DFT results

Sr2ScVO6 [I4/m] was studied in PET-MAD-S 1.6+D3(BJ) (machine-learned potential), where its V/N equals 12.1 Å^3/atom.